DFT results

We ran HSE on an interfacial In dangling bond backed by two P and one O, with H added, in Al2O3 on In-terminated InP(001) (site in InP, distance to interface 2 = 0.3 Å, lower (001) face terminated by cations, next to Al2O3) (remark: one site in one model; the defect moves or rebonds away from this site; a lower structure may be missing; not checked against measurements) and found that its binding energy (positive if bound) relative to interstitial H 9.1 Å into the InP (Fermi level at mid-gap of InP) is 0.23 eV and its binding energy (positive if bound) relative to interstitial H 9.1 Å into the InP (Fermi level at the CBM of InP) is 1.46 eV.